formula, symmetry, case, theory, remark, result
FeTi2O2(PO4)2, P21/c, T = 300 K, r²SCAN+U, -, median free path ℓ of the phonons that carry heat 15 nm; median group velocity of heat-carrying phonons 3.4 km s⁻¹; median relaxation time of heat-carrying phonons 4.6 ps
Ca2SnO4 (calcium orthostannate), Imma, -, r2SCAN, -, average on-site force constant of Ca 161 N/m; average on-site force constant of Sn 382 N/m; average on-site force constant of O 173 N/m
Na2OsO4, P-62m, free carriers (electrons), HSE06 + spin-orbit coupling, "The electrons are so heavy that they may hop rather than move in bands, which the calculation assumes", (PF/τ)_max (300 K) 4.3 ×10¹⁰ W/(m K² s); (PF/τ)_max (600 K) 7.7 ×10¹⁰ W/(m K² s); (PF/τ)_max (900 K) 8.3 ×10¹⁰ W/(m K² s)
CuNi2O4, Fd-3m, -, r²SCAN+U, -, nearest-neighbour Cu–O distance 1.91 angstrom; nearest-neighbour Ni–O distance 1.96 angstrom
HoBi (holmium bismuthide), Fm-3m, free carriers (electrons), HSE06, -, (PF/τ)_max (300 K) 1.0 ×10¹⁰ W/(m K² s); (PF/τ)_max (600 K) 4.1 ×10¹⁰ W/(m K² s); (PF/τ)_max (900 K) 8.9 ×10¹⁰ W/(m K² s)
MgSnO3 (magnesium metastannate), I4/mcm, free carriers (electrons), HSE06 + spin-orbit coupling, -, thermopower at 300 K for a doping level of 1e+18 cm⁻³ -324 uV/K; thermopower at 300 K for a doping level of 1e+19 cm⁻³ -143 uV/K; thermopower at 300 K for a doping level of 1e+20 cm⁻³ -38 uV/K
Tl2TiO3, Pnma, holes, r²SCAN + spin-orbit coupling, -, thermopower at 900 K for a doping level of 1e+18 cm⁻³ 791 uV/K; thermopower at 900 K for a doping level of 1e+19 cm⁻³ 593 uV/K; thermopower at 900 K for a doping level of 1e+20 cm⁻³ 394 uV/K; thermopower at 900 K for a doping level of 1e+21 cm⁻³ 190 uV/K
Cs2SiP2, Ibam, -, r²SCAN+rVV10, -, centroid of the Cs-projected phonon DOS 58 cm^-1; centroid of the Si-projected phonon DOS 340 cm^-1; centroid of the P-projected phonon DOS 242 cm^-1
MnCrTi(PO4)3, R3c, -, HSE06, -, high-frequency relative permittivity 3.22; optical refractive index 1.79; double refraction 0.028; below-bandgap Fresnel reflectance 0.081; electronic polarisability 22.3 Å³ per formula unit
Cu2HgSnS4, Pmn21, -, HSE06 + spin-orbit coupling, -, 600 K intrinsic carrier concentration 1.4e+16 cm^-3; 900 K intrinsic carrier concentration 3.3e+17 cm^-3
LiUO3, R3c, -, r²SCAN+U, -, maximum phonon frequency 752 cm^-1; phonon band centre 313 cm^-1; first-moment Debye temperature 601 K; largest phonon band gap 220 cm^-1; zero-point energy correction 58.3 meV/atom; gravimetric heat capacity at constant volume (298 K) 0.344 J/g·K
Cu3Mo2O10, P21/c, -, r²SCAN and HSE06, -, band center of the strongest IR absorption 755 cm^-1; highest infrared intensity among the vibrational modes 4592 km/mol; total IR intensity 15750 km/mol; max. polar LO freq. 979 cm^-1
Y2CS, R-3m, -, HSE06, -, high-frequency relative permittivity 11.4; optical refractive index 3.37; double refraction 0.315; below-bandgap Fresnel reflectance 0.294; electronic polarisability 14.1 Å³ per formula unit
Zn2Sn2AsP3, C2, T = 600 K, r2SCAN, -, cubic force at classical thermal amplitudes (% of harmonic) 24; percent of heat-carrying phonon scattering due to four-phonon processes 18; percentage contribution of tunneling to thermal conductivity 1
MgCdTeSe, I212121, free carriers (electrons), r²SCAN + spin-orbit coupling, -, (PF/τ)_max (300 K) 1.7 ×10¹⁰ W/(m K² s); (PF/τ)_max (600 K) 4.6 ×10¹⁰ W/(m K² s); (PF/τ)_max (900 K) 8.2 ×10¹⁰ W/(m K² s)
AgZnCrF6, P-31c, -, r²SCAN+U, -, root-mean-square displacement of Ag along one axis at 298 K 0.126 angstrom; root-mean-square displacement of Zn along one axis at 298 K 0.118 angstrom; root-mean-square displacement of Cr along one axis at 298 K 0.106 angstrom; root-mean-square displacement of F along one axis at 298 K 0.138 angstrom
ThOs4As12, Im-3, -, r2SCAN, -, average on-site force constant of Th 60 N/m; average on-site force constant of Os 325 N/m; average on-site force constant of As 200 N/m
Mn2FeGaO6, P1, -, r²SCAN+U and HSE06, -, band center of the strongest IR absorption 470 cm^-1; highest infrared intensity among the vibrational modes 1171 km/mol; total IR intensity 8878 km/mol; max. polar LO freq. 727 cm^-1
Ag2BeSiS4, I-4, -, r2SCAN, -, maximum thickness-shear-mode (TSM) coupling coefficient k² 5.3 %; largest effective e31 of a substrate-clamped film 0.36 C/m2; maximum energy harvesting figure of merit 1.8 GPa
Ni3CdN, Pm-3m, -, r2SCAN, -, ΔSC 0.84 meV; relative variation of the superconducting energy gap Δ 120 %; London penetration depth λL 74 nm; coherence length in the superconducting state 47 nm; phonon-enhanced Sommerfeld coefficient 9.9 mJ/(K² mol of formula units); total density of states at EF (spin up + spin down) 0.48 per eV per atom
AsS2, C2, T = 300 K, r²SCAN+rVV10, -, "median vg (heat carriers, highest-κ direction) 1.8 km s⁻¹; median lifetime of phonons carrying heat along the best-conducting direction 6.5 ps"
CaMnP2O7 (calcium manganese pyrophosphate), P-1, T = 300 K, r²SCAN+U, -, lattice thermal conductivity (kL) 2.3 W/m-K; lattice thermal conductivity without isotope scattering 2.4 W/m-K; lattice thermal conductivity at a grain size of 100 nm 2.1 W/m-K; thermal diffusivity α (lattice only) 1.0 mm²/s; isochoric heat capacity Cv 2.33 MJ/(m³ K); heat-capacity-weighted anharmonic linewidth (% of frequency) 2.9
RbHgF5, C2/m, -, r2SCAN, -, root-mean-square displacement of Rb along one axis at 298 K 0.167 angstrom; root-mean-square displacement of Hg along one axis at 298 K 0.140 angstrom; root-mean-square displacement of F along one axis at 298 K 0.196 angstrom
SiO2, P6222, holes, HSE06 + spin-orbit coupling, -, thermopower at 600 K for a doping level of 1e+18 cm⁻³ 848 uV/K; thermopower at 600 K for a doping level of 1e+19 cm⁻³ 650 uV/K; thermopower at 600 K for a doping level of 1e+20 cm⁻³ 452 uV/K; thermopower at 600 K for a doping level of 1e+21 cm⁻³ 254 uV/K